Computed values

Sc3SbIn2F14 (space group Imm2) (at 15 gigapascals) was studied in sX-LDA, where its calculated min. direct gap equals 4.004 eV. C20H12N4S4 (space group C2/c) (at 1 gigapascals) was studied in HSE06+D3(BJ), where its calculated min. direct gap equals 1.815 eV. C18H18Cl2N2O2 (space group P-1) (biaxially strained by -3% in the (010) plane) was studied in B3PW91, where its calculated min. direct gap equals 4.325 eV. BeHg3S4 (space group P-43m) (biaxially strained by +2.4% in the (001) plane) was studied in M06-SX, where its calculated min. direct gap equals 1.582 eV. Within N12, C14H8Se2 (space group Pbca) (at 4 gigapascals) is found to have a calculated min. direct gap of 2.182 eV. Within hybrid DFT (HSE06), CsAuTe (space group Cmcm) is found to have a calculated min. direct gap of 2.716 eV. Within M06-2X, CdI2-type SiS2 (at 4 gigapascals) is found to have a calculated min. direct gap of 5.170 eV. Cu2TiSe2Te (space group Imm2) (biaxially strained by -3% in the (001) plane) was studied in hybrid DFT (HSE06), where its calculated min. direct gap equals 1.304 eV, its elastic strain energy equals 8.835 meV/atom and its average in-plane normal stress (+ tensile, − compressive) equals -1.710 GPa. Within DFT (r2SCAN), ordered GaSb0.25As0.75 (space group Cm) (under uniaxial strain of +1.5% in the [001] direction) (remark: doubtful: the gap is so narrow that the bands may be crossed or inverted) is found to have a calculated min. direct gap of 0.066 eV. In experiments on GaSb0.25As0.75 (alloy, F-43m), the band gap is 1.08 eV (film, 300 K, photoemission). Na2HCl (space group P4/mmm) was studied in DFT (r2SCAN), where its calculated min. direct gap equals 4.490 eV. ZrSnS2Se2 (space group P3m1) (biaxially strained by -2.4% in the (0001) plane) was studied in GLLB-SC, where its calculated min. direct gap equals 1.731 eV. Within r²SCAN+rVV10, ScSb3Se4Te2 (space group Cm) (-3% uniaxial strain along [010]) is found to have a calculated min. direct gap of 0.814 eV.